crystal  space group  system  theory  density of states within about 0.4 eV of the Fermi level [states/eV per atom]
hexagonal Y2MgN  No. 194  -  DFT-r2SCAN  0.823
cubic TaHfBa2O6  No. 225  Cs_Ba, 1 out of 8  DFT-PBEsol  0.164